DFT results

oxygen vacancy (V_O) close to the interface between amorphous La2O3 and amorphous HfO2, z = 0.4 Å into a-La2O3 (z = 0 at interface 2), bonding neighbors: 1 Hf, 3 La, E_F = 0 at the a-La2O3 VBM, O2 molecules as chemical potential reference | DFT-HSE06 (remark: one site in one model; not checked against measurements) | formation energy (charge +1): 2.58 eV | formation energy (charge 0): 6.39 eV
Ir(100) with adsorbed CH2OH | RPBE//rev-vdW-DF2 (remark: the same calculation in rev-vdW-DF2 missed its lab check; some starts fell apart, so it may be short-lived) | formation energy (against CH4(g), H2O(g) and H2(g)): 1.40 eV
Cl_O in amorphous In-Ga-Zn-O (In:Ga:Zn = 5:1:6), E_F = E_C, relative to ½Cl2 and ½O2, O site bonded in the pristine host to Zn at 1.94, 1.97 and 2.03 Å and In at 2.10 Å | HISS (remark: a learned potential made the glass; not checked against measurements; one site in one model; includes a lasting rearrangement of the glass) | formation energy (charge +1): 1.60 eV
AlH(CH3) adsorbed on the Al-terminated RuAl(100) surface pre-covered by 5.6 Cl nm⁻², lateral cell area: 1.07 nm² | r2SCAN+rVV10//rev-vdW-DF2 (remark: the same calculation in rev-vdW-DF2 missed its lab check on clean surfaces; the search may have missed a lower arrangement of the layer) | formation energy (against Al(s) and CH4(g)): -0.97 eV | change in adsorption energy from the clean surface (positive if weaker): -1.19 eV
CHOH adsorbed on the Rh(111) surface with 1.9 preadsorbed acetylacetonate ligands per nm², 1.57 nm² cell, acac: acetylacetonate | optB88-vdW//rev-vdW-DF2 (remark: the same calculation in rev-vdW-DF2 missed its lab check on clean surfaces) | formation energy (against CH4(g), H2O(g) and H2(g)): 1.07 eV
SiBrI2/Mo5Si3(110) (Si-terminated) | RPBE//rev-vdW-DF2 (remark: the same calculation in rev-vdW-DF2 missed its lab check) | formation energy (against HBr(g), SiH4(g), HI(g) and H2(g)): -1.99 eV
near-interface O interstitial in the o-HfO2(100)/a-SiO2 stack, 4.8 Å into the amorphous SiO2 from interface 1, bonded to 2 Si at charge 0, bonded to 2 Si at charge -2, Fermi level at the VBM of orthorhombic HfO2, against O2 molecules | DFT-HSE06 (remark: one site in one model; the defect moves or rebonds away from this site; not checked against measurements) | formation energy (charge 0): 1.88 eV
OH on Cl-precovered Mo(321) (7.2 Cl/nm²), lateral cell area: 1.11 nm² | optB88-vdW//rev-vdW-DF2 (remark: the same calculation in rev-vdW-DF2 missed its lab check on clean surfaces) | formation energy (against H2O(g) and H2(g)): -1.43 eV | change in adsorption energy from the clean surface (positive if weaker): 0.43 eV
near-interfacial O vacancy in the am-Al2O3/SnO(001) heterostructure, Al2O3 (amorphous), 4.9 Å in from interface 2, site with aluminum coordination 3, μ_e at the SnO valence band top, energy referred to O2 molecules | HISS (remark: one site in one model; a lower structure may be missing; not checked against measurements) | formation energy (charge +2): 5.95 eV
oxygen vacancy near the HfO2/Ge(001) interface, 0.4 Å into the amorphous HfO2 from interface 1, the upper (001) face of Ge against HfO2, at a site bonded to 2 Ge + 1 Hf, Fermi level at the VBM of Ge, against O2 molecules | DFT-r2SCAN (remark: one site in one model; includes a wider rearrangement of the stack; not checked against measurements) | formation energy (charge -1): 4.09 eV
SiH3 adsorbed on Si-terminated PtSi(011) (axes b < a < c) precovered with 4.4 PF3 per nm², lateral cell area: 1.58 nm² | optB88-vdW//rev-vdW-DF2 (remark: the same calculation in rev-vdW-DF2 missed its lab check on clean surfaces; the layer rearranges into a lower form than its reference; an adsorbed state may be short-lived; the search may have missed a lower arrangement of the layer) | formation energy (against SiH4(g) and H2(g)): -0.85 eV | change in adsorption energy from the clean surface (positive if weaker): 0.05 eV
CN on Al/Co-terminated CoAl(110) with 4.4 preadsorbed N atoms/nm², lateral cell area: 0.91 nm² | RPBE//rev-vdW-DF2 (remark: the same calculation in rev-vdW-DF2 missed its lab check on clean surfaces) | formation energy (against CH4(g), NH3(g) and H2(g)): 2.71 eV | change in adsorption energy from the clean surface (positive if weaker): 0.49 eV
CH3CHOH on F-precovered Ru(0001) (11.8 F/nm²), lateral cell area: 1.02 nm² | r2SCAN+rVV10//rev-vdW-DF2 (remark: the same calculation in rev-vdW-DF2 missed its lab check on clean surfaces; includes a transfer of charge that depends on the cell, and is probably overstated) | formation energy (against CH4(g), H2O(g) and H2(g)): 0.76 eV
SiH3SiH2 adsorbed on Ni/Si-terminated NiSi(111) precovered with 0.6 iPr-dad per nm², 1.54 nm² cell, iPr-dad: 1,4-diisopropyl-1,4-diazabutadiene | optB88-vdW//rev-vdW-DF2 (remark: the same calculation in rev-vdW-DF2 missed its lab check on clean surfaces) | formation energy (against SiH4(g) and H2(g)): -1.09 eV
one excess H₂O, molecular or hydrolysed into two hydroxyls, in a-InGaO (In:Ga = 1:5), at a site beside a void where it rests at charge 0 as two hydroxyls, with O bonded to Ga at 1.92 Å, In at 2.15 Å, and O bonded to Ga at 1.95 Å, In at 2.18 Å, Fermi level at the conduction band minimum, against water vapour | HSE06 (relaxed in HSE06) (remark: a learned potential made the glass; not checked against measurements, and a related check on crystals missed; without dispersion; one site in one model; includes a lasting rearrangement of the glass) | formation energy (charge 0): -0.63 eV
CuCp adsorbed on Al/Cu-terminated η2-CuAl(001) (axes b < c < a) | RPBE//rev-vdW-DF2 (remark: the same calculation in rev-vdW-DF2 missed its lab check) | formation energy (against Cu(s), CH4(g) and H2(g)): 6.39 eV